Simulation summary

compound  symmetry  case  functional  remark  result  experiment
BaPO3  Fm-3m  -  SevenNet-l3i5 (machine-learned potential)  without LO-TO splitting  maximum zone-center phonon frequency (no LO-TO splitting) 722 cm^-1  -
PbB2ZrS3O3  P1  -  r2SCAN+rVV10  -  volume per atom 16.8 Å³/atom  -
La2CoGe  No. 160  -  r2SCAN meta-GGA  without LO-TO splitting  maximum zone-center phonon frequency (no LO-TO splitting) 222 cm^-1  -
V6In2N  No. 225  -  PBEsol+DMFT  -  max. long-lived d moment (PM state) 0.324 Bohr magnetons; largest instantaneous d-electron local moment 1.926 Bohr magnetons; mass enhancement factor 1.466  -
SiO2  No. 5  -  G0W0+BSE  -  binding energy of the first direct exciton 1.350 eV; refractive index at 589 nm including excitonic effects 1.466  SiO2 (quartz, P3121): refractive index = 1.55 (visible range); SiO2 (α-quartz, P3121): exciton binding energy = 0.6 eV (single crystal, approximate, absorption edge minus first exciton peak)
Y3GaAlN5  No. 107  -  GGA-PBEsol  -  formation energy from the elements -1.14 eV/atom  -
V6N  No. 162  -  MACE-MPA-0 (machine-learned potential)  -  min. optical phonon freq. at Γ (imag. as negative) -65.08 cm^-1  -
LaRhF6  No. 148  -  r2SCAN meta-GGA  -  VRH shear modulus G 10.88 GPa; Young's modulus (Voigt–Reuss–Hill average) 27.02 GPa; elastic modulus C11 26.54 GPa; elastic modulus C12 4.32 GPa; elastic modulus C13 15.88 GPa  -
ZrIrP  No. 189  -  DFT-LDA  -  density of states within about 0.2 eV of the Fermi energy 0.700 states/eV per atom  -
ordered MgS0.8Te0.2  No. 119  +2% (001) biaxial strain, out-of-plane dimension fixed  r2SCAN meta-GGA  -  min. optical phonon freq. at Γ (imag. as negative) 57.95 cm^-1; orientationally averaged electronic relative permittivity ε_r,∞ 4.071; static refractive index n(0) averaged over directions 2.018; linear birefringence (e-ray index minus o-ray index) -0.005  -
Pd2AuZn3  No. 123  pressure: 10 GPa  PET-MAD-S 1.6 (machine-learned potential)  -  min. optical phonon freq. at Γ (imag. as negative) 73.07 cm^-1  -
MgCN2  R-3m  -0.5% uniaxial strain along [0001]  GLLB-SC  -  calculated band gap 6.40 eV  -
rhombohedral BaTiO3  R3m  -0.8% uniaxial strain along [1-100]  GGA-PBEsol  -  total energy per atom referenced to zero strain 0.552 meV/atom; σ_uniaxial (tensile > 0) -1.587 GPa  -
PbTiO3  No. 161  -  PBEsol0  -  calculated band gap 4.08 eV  -
uzonite (As4S5)  -  -  HISS+SOC  -  calculated band gap 2.61 eV  -
ZrRuFeSn  No. 216  under uniaxial strain of +0.8% in the [110] direction  MACE-MPA-0 (machine-learned potential)  -  min. optical phonon freq. at Γ (imag. as negative) 181.4 cm^-1  -
ZnInAsSe  R3m  -  PBEsol+D3  -  min. optical phonon freq. at Γ (imag. as negative) 45.55 cm^-1  -
Ir3CuAl4  No. 123  -  GGA-PBEsol  -  formation energy from the elements -0.75 eV/atom  -
HgPbCl6  No. 148  -  GGA-PBEsol  without LO-TO splitting  maximum zone-center phonon frequency (no LO-TO splitting) 255 cm^-1  -
SnPtGe  F-43m  -  AM05  -  volume per atom 20.2 Å³/atom  -
RbO2Cl  Cmcm  +1.8% shear strain between [001] and [100]  r2SCAN meta-GGA  -  nearest-neighbor distance averaged over all atoms 1.915 Å; shortest Cl–neighbor distance in the first coordination shell 1.573 Å; longest Cl–X distance (X = first-shell neighbor) 1.573 Å  -
Pb3Ge7  R3m  -  r2SCAN meta-GGA  -  formation energy from the elements 0.18 eV/atom  -
Cs5CuAs2  R-3m  -  GGA-PBEsol  -  volume per atom 37.0 Å³/atom  -
Ir4P4Te3S  No. 146  -  PET-OMat-S (machine-learned potential)  -  shear sound speed (polycrystalline) 3.142 km/s; Debye temperature from elastic wave velocities 396.0 K  -